Formula	Space group	Case	Functional	Remark	Result
(101) surface of α-cristobalite SiO$_2$ with a single-silanol density of 4.9 nm⁻²	-	Si atom (in Cl2H2NSi; bonded to N and 2 Cl, and to O of the surface) of the adsorbed product of the step O-SiCl3* + NH3 → O-SiCl2(NH2)* + HCl (earlier: SiCl4 binds at O-H and loses Cl as HCl), coverage 0.61 × 10¹⁴ cm⁻²	r²SCAN ΔSCF on r²SCAN+rVV10 geometries	its lab check passed, but had no case like this; the product may have lower forms	Si 2p3/2 XPS binding energy referred to the vacuum level of the surface before adsorption and calibrated to a single measured peak 108.98 eV; Si 2p3/2 core-level shift with respect to the substrate line 0.34 eV; Si 2p3/2 BE shift from the substrate line (initial-state part only) 0.56 eV; final-state contribution to the Si 2p3/2 core-level shift relative to the substrate peak -0.22 eV
amorphous InGaZnO$_4$	-	In atom (bonded to 6 O; 3.66 Å from the defect) at an O vacancy (charge 0; the missing O was bonded to 2 Ga and 1 Zn; nearest metals Ga at 2.3 Å, Zn at 2.7 Å, Ga at 3.1 Å, Ga at 3.2 Å and Zn at 3.5 Å)	LAK on r²SCAN geometries	such values missed their lab check, which had only other elements; a learned potential made the glass; includes a lasting rearrangement of the glass	C_Q(¹¹⁵In) 170 MHz
Si(110) slab with H atoms on the remaining surface sites	-	band of the Si-Si stretch of SiH2 bonded to two Si (mixed with the Si-Si stretch of SiH3 bonded to Si; motion of the slab's own bonds; one mode per cell) at the reacting site before the step Si2H5* → SiH* + SiH4(g) (at two bonded surface atoms (Si-Si2H5 and Si-H)), supercell cross-section 1.3 nm²	rev-vdW-DF2	-	average length of the bonds undergoing the stretching vibration 2.364 Å
monoclinic HfO$_2$	P2$_1$/c, No. 14	substitutional C impurity at the O site, charge +4, at a 3-fold site of O, C1 symmetry, local vibrational mode: the highest of 3, mainly a stretch of O-C	r2SCAN	its lab check passed, but had no case like this	harmonic isotope shift ν(¹³C) − ν(¹²C) for substitution of the defect C atom -31.1 1/cm; change in harmonic vibrational frequency on ¹⁸O labelling of one ¹⁶O lying 1.30 Å from the C of the defect -23.6 1/cm